First-principles data

r2SCAN+rVV10 predicts that a C atom (in C4H10AlO; bonded to 3 H and Al) of reacted AlMe2(OiPr) (split into C4H10AlO (on Ru) and CH4 (with H from the slab, with no bond to the surface)) on 1 ML H(fcc)/Ru(0001) (coverage 0.99 per nm²) (remark: other products may be lower) has a d(C–H) of 1.09 Å, a d(C–Al) of 1.95 Å and a vertical distance above the highest heavy atom of the adsorbate-free surface of 3.8 Å.
r2SCAN+rVV10 predicts that a C atom (bonded to 2 H and 2 C; one of 2 alike) of intact adsorbed Ru(EtCp)2 on clean (0001) face of Al$_2$O$_3$ in the alpha phase (coverage 0.73 per nm²) has a d(C–H) of 1.09 Å, a min. C-C bond distance of 1.49 Å, a d$_{max}$(C–C) of 1.53 Å and a vertical distance above the highest heavy atom of the adsorbate-free surface of 2.8 Å.